DFT results

AlRu [Pm-3m], freestanding nanowire (growth direction [100], diameter 0.58 nm), 6 atoms/cell, cell formula Al3Ru3
functional: r²SCAN
remark: this method missed its lab check on elements' work functions; magnetic here, unlike the bulk, perhaps spuriously
work function: 4.15 eV

CH3O overlayer on Mo(110), slab cell with a surface area of 1.12 nm²
functional: rev-vdW-DF2
φ (coverage 0.9 nm⁻²): 4.36 eV
adsorbate Bader charge, averaged over the adlayer, at 0.9 adsorbates/nm²: -0.62 e
φ (coverage 3.6 nm⁻²): 3.28 eV
adsorbate Bader charge, averaged over the adlayer, at 3.6 adsorbates/nm²: -0.66 e
φ (coverage 5.3 nm⁻²): 2.76 eV
adsorbate Bader charge, averaged over the adlayer, at 5.3 adsorbates/nm²: -0.67 e

CHC overlayer on Ru(10-11), slab cell with a surface area of 0.93 nm²
functional: rev-vdW-DF2
φ (coverage 7.6 nm⁻²): 3.92 eV
adsorbate Bader charge, averaged over the adlayer, at 7.6 adsorbates/nm²: -0.60 e
φ (coverage 8.6 nm⁻²): 3.61 eV
adsorbate Bader charge, averaged over the adlayer, at 8.6 adsorbates/nm²: -0.59 e
φ (coverage 9.7 nm⁻²): 3.85 eV
adsorbate Bader charge, averaged over the adlayer, at 9.7 adsorbates/nm²: -0.55 e